{"compound": "Rb2N2O3S3", "space_group": "Pm, No. 6", "method": "DFT-PBEsol", "mean distance from the Rb site to its first shell of neighbours [Å]": 3.507}